First-principles data

* (101) surface of α-cristobalite SiO2 with a single-silanol density of 4.9 nm⁻², C atom (bonded to 3 H and C; 1.4 Å above the adsorbate-free surface's top heavy atom) of intact adsorbed AlEt2Cl, 0.61 nm⁻² coverage: r2SCAN+rVV10 bond length C-H 1.09 Å, bond length C-C 1.54 Å
* Si0.5Ge0.5(100)-(2×1):H with one H per dimer atom, C atom (in C4H10AlO; bonded to 3 H and C; one of 2 alike) of the adsorbed product of the step Si-H* + AlMe2(OiPr) → Si-AlMe(OiPr)* + CH4, 0.82 nm⁻² coverage: r2SCAN+rVV10 (remark: one random arrangement of the alloy; the product may have lower forms) bond length C-H 1.09 Å, bond length C-C 1.52 Å, height above the adsorbate-free surface's top heavy atom 4.1 Å
* bare AlN (10-10) substrate, C atom (bonded to H and 2 C; one of 3 alike) of adsorbed RuCp2 (with a ligand detached from its metal), 1.08 nm⁻² coverage: r2SCAN+rVV10 (remark: partly dissociated, with a bond stretched by over 18%) bond length C-H 1.08 Å, shortest bond length C-C 1.40 Å, longest bond length C-C 1.44 Å, height above the adsorbate-free surface's top heavy atom 2.8 Å
* 1 ML H(fcc)/Ru(0001), C atom (bonded to 3 H and C; one of 6 alike) of intact adsorbed SiH2(NHtBu)2, 0.63 nm⁻² coverage: r2SCAN+rVV10 (remark: at best metastable, as a reacted form is lower) bond length C-H 1.09 Å, bond length C-C 1.53 Å, height above the adsorbate-free surface's top heavy atom 5.8 Å
* H-terminated Ge(100)-(2×1) (one H per dimer atom), C atom (in C2H5Zn; bonded to 2 H, C and Zn) of the adsorbed product of the step Ge-H* + ZnEt2 → Ge-ZnEt* + C2H6, 0.78 nm⁻² coverage: r2SCAN+rVV10 (remark: the product may have lower forms) bond length C-H 1.09 Å, bond length C-C 1.53 Å, bond length C-Zn 1.94 Å, height above the adsorbate-free surface's top heavy atom 3.6 Å
* pristine (001) facet of m-HfO2, C atom (bonded to H, 2 C and Ru, and to Hf of the surface; one of 2 alike) of intact adsorbed Ru(EtCp)2, 0.95 nm⁻² coverage: r2SCAN+rVV10 (remark: the surface is metastable, as it has a lower form; partly dissociated, with a bond stretched by over 18%; a bond of the surface opens) bond length C-H 1.09 Å, shortest bond length C-C 1.42 Å, longest bond length C-C 1.45 Å, bond length C-Ru 2.31 Å, bond length C-Hf (to the surface) 2.51 Å, height above the adsorbate-free surface's top heavy atom 1.1 Å
* bare C54-TiSi2(001), C atom (in CH3Cl2Si; bonded to 3 H and Si) of reacted SiMeCl3 (split into CH3Cl2Si (on Si and Ti) and Cl (on Ti)), coverage 0.64 per nm²: r2SCAN+rVV10 (remark: the thin slab distorts; the surface is metastable, as it has a lower form; other products may be lower) bond length C-H 1.09 Å, bond length C-Si 1.86 Å, height above the adsorbate-free surface's top heavy atom 4.1 Å
* Ir(111), with a quarter layer of O in fcc hollows (2×2), C atom (bonded to 2 H, N and C; C-N 1.47 Å, C-C 1.52 Å) of intact adsorbed SiH3(NEt2), coverage 0.98 per nm²: r2SCAN+rVV10 (remark: at best metastable, as a reacted form is lower) bond length C-H 1.09 Å, height above the adsorbate-free surface's top heavy atom 3.3 Å